DFT results

r2SCAN+rVV10 predicts that the reaction O-W(NtBu)2(NMe2)* + H → O-W(NtBu)2* + HNMe2 (ligand's removal by a hydrogen atom; following O-H* + W(NtBu)2(NMe2)2 → O-W(NtBu)2(NMe2)* + HNMe2; the grafted W is bonded to one O of the surface) on α-cristobalite SiO2(101) with 4.9 single silanols per nm² (1.63 nm² cell) (remark: charges from the smooth valence density) has a Bader charge on the reacting W atom in the transition state of 2.30 e, a Bader charge on the reacting N atom in the transition state of -1.07 e and a Bader charge on the reacting H atom in the transition state of -0.02 e.
HSE06 hybrid DFT gives an Ag interstitial in cuprite Cu₂O (remark: this charge state isn't settled) a nearest-neighbour Ag–Cu distance, charge state -1 of 2.43 Å.
r2SCAN meta-GGA predicts that an N vacancy plus H close to the interface between Si₃N₄ and a polar face of GaN (interface 2, GaN (0001̄) (N face)/amorphous Si₃N₄, d = 1.4 Å into the Si₃N₄) (remark: one site in one model; the passivant doesn't stay bonded at the defect; its depth differs with its charge; not checked against measurements) has a binding energy (BE) relative to gas-phase atomic H (E_F − E_VBM = 0 in GaN, positive means bound) of 5.10 eV and a H removal energy referenced to the free atom at E_F = (E_c + E_v)/2 of GaN (positive if bound) of 3.92 eV.
HSE06 ΔSCF on r2SCAN geometries gives an O atom (neighbours In at 2.14 Å (which has 6 O), In at 2.16 Å (6 O), In at 2.17 Å (5 O), In at 2.21 Å (5 O); 3.04 Å from the defect) at an O vacancy (charge 0; the missing O was bonded to 3 In; nearest metals In at 2.3 Å, In at 2.3 Å, In at 2.4 Å, In at 2.8 Å and In at 3.2 Å) in amorphous InZnO_x (In/Zn = 5/1) (remark: not checked against measurements; a learned potential made the glass) a ΔE_B(O 1s) with respect to the pristine-film O average of 0.21 eV.